## Sr$_4$Ga$_2$O$_7$ (strontium gallium oxide) (P2$_1$/c)
r2SCAN meta-GGA results
mean Bader charge (Sr): 1.60 e
mean Bader charge (Ga): 1.82 e
mean Bader charge (O): -1.44 e

## Hf$_3$TiC$_2$Sb$_2$ (P3m1)
r2SCAN meta-GGA results
interband ε2 (0.5 eV): 42
interband ε2 (0.75 eV): 34
interband ε2 (1 eV): 28
interband ε2 (1.25 eV): 25
interband ε2 (1.5 eV): 25
interband ε2 (2 eV): 15

## Sn2(SO4)F2·H2O (P21/c)
r2SCAN + SOC results
r2SCAN gap with the coupling: 4.11 eV

## Ca8PdPt5 (I-4)
r2SCAN meta-GGA results
electrons per atom (filled shells, Pd 4d): 9.8
band centre from the Fermi level (filled shells, Pd 4d): -2.68 eV
electrons per atom (filled shells, Pt 5d): 9.6
band centre from the Fermi level (filled shells, Pt 5d): -2.77 eV

## TlPd$_2$F$_5$ (thallium palladium fluoride) (Imma)
r2SCAN meta-GGA results
mean Bader basin volume (Tl): 29.9 Å³
mean Bader basin volume (Pd): 15.6 Å³
mean Bader basin volume (F): 13.6 Å³

## C13H21Cl2FN2Pd (P-1)
r2SCAN+rVV10 results
hole mass (at 4° from b): 3.1 m_e
hole mass (at 11° from [111]): 21 m_e

## MnV$_2$O$_6$ (manganese vanadium oxide) (P$\bar{3}$1m)
r2SCAN+U results
distance to the next valence band of its spin: 0.00 eV

## La$_3$Bi$_5$O$_{12}$ (lanthanum bismuth oxide) (I$\bar{4}$3m)
r2SCAN shifted to the HSE06 gap results
refractive index at long wavelengths: 2.15
electronic permittivity: 4.60
refractive index at 589 nm: 2.23
Abbe number: 19
onset of direct absorption at 1 per μm: 3.91 eV
calculated onset above band gap: 0.00 eV

## Mg3Au4Ga (P4/mmm)
r2SCAN meta-GGA results
colour CIELAB (L*): 94
colour CIELAB (a*): -1
colour CIELAB (b*): 1
colour CIELAB (C*): 1

## hexagonal FeInO3 (P63/mmc)
GW (G₀W₀@r2SCAN) results
calculated least direct gap: 2.47 eV
calculated band gap with spin-orbit coupling: 2.44 eV
quasiparticle weight at valence top: 0.68
quasiparticle weight at conduction bottom: 0.66

## NaCuNpBr6 (P-31c)
r2SCAN+U+rVV10 results
volume: 29 Å³/atom

## CsEr$_2$Cu$_3$S$_5$ (cesium erbium copper sulfide) (Cmcm)
r2SCAN meta-GGA results
hole mass (along c): 0.85 m_e
hole mass (along a): 1.9 m_e
hole mass (along b): 7.1 m_e

## Y2AgTe (Cmcm)
r2SCAN+rVV10 results
remark: metallic, and in good metals electrons carry most of the heat
bulk over shear modulus: 2.27
longitudinal sound speed: 4.12 km/s
transverse sound speed: 2.17 km/s
mean sound speed: 2.42 km/s
Debye temperature: 241 K
minimum lattice thermal conductivity: 0.52 W/(m K)

## intermetallic ZrAuZn$_2$ (Cmcm)
r2SCAN meta-GGA results
resistivity times mean free path along worst axis: 20.2 ×10⁻¹⁶ Ω m²

## C$_{12}$H$_8$Br$_2$N$_4$Ni (Pnnm)
r2SCAN+rVV10 results
energy above hull: 283 meV/atom
cohesive energy: 5.11 eV/atom
density: 2.03 g/cm³

## C$_{10}$H$_{10}$Br$_2$Cl$_4$CuN$_2$ (C2/c)
r2SCAN+rVV10 results
net moment: 0.0 μB/atom